At the LAK level, the (100) face of Pb₂Cd₂SnSe₅ (space group R-3m, No. 166) (10.7 Å film) (remark: doubtful: it includes the strain energy of another functional's geometry) shows a specific surface energy of 0.4 J m⁻². At the BEEF-vdW level, the (11-20) face of Co₄PdNi (space group P-6m2, No. 187) (3.8 Å film) (remark: doubtful: it includes the strain energy of another functional's geometry) shows a specific surface energy of 2.1 J m⁻². At the DFT-PBEsol level, the (100) face of CsAuClF₂ (space group C2/m, No. 12) (9.4 Å film) shows a specific surface energy of 0.2 J m⁻². According to DFT-r2SCAN, the (10-10) face of Nb₂FeGa₃ (space group P6₃/mmc, No. 194) (8.7 Å film) (remark: doubtful: it includes the strain energy of another functional's geometry) has a specific surface energy of 1.7 J m⁻². According to DFT-PBEsol, the (100) surface of InAl2NP2 (space group Imm2) (7.5 Å film) has a specific surface energy of 1.0 J m⁻². According to DFT-PBEsol, the (010) face of Sr₂ScSbO₆ (space group P2₁/c, No. 14) (11.4 Å film) has a specific surface energy of 1.4 J m⁻². According to EAM (force field), the (11-20) face of Co₃Pd₃Ni (space group R3m, No. 160) (5.2 Å film) has a specific surface energy of 1.9 J m⁻². At the DFT-r2SCAN level, the (010) surface of In3Ga2AsSb4 (space group Cm) (8.9 Å film) shows a specific surface energy of 0.5 J m⁻². According to DFT-PBEsol, the (10-11) face of Ru₆Pt (space group R-3m, No. 166) (9.3 Å film) has a specific surface energy of 3.1 J m⁻². According to PET-MAD-S 1.6 (machine-learned potential), the (11-20) face of Ti₂PBi (space group P6₃/mmc, No. 194) (5.4 Å film) has a specific surface energy of 1.5 J m⁻². According to r2SCAN+SOC, the (111) surface of Y6Al2C (space group Fm-3m) (16.6 Å film) (remark: doubtful: it includes the strain energy of another functional's geometry) has a specific surface energy of 1.1 J m⁻². According to HSEsol, the (100) face of Zr₃Ta₂C₅ (space group C2/m, No. 12) (9.3 Å film) (remark: doubtful: it includes the strain energy of another functional's geometry) has a specific surface energy of 4.7 J m⁻².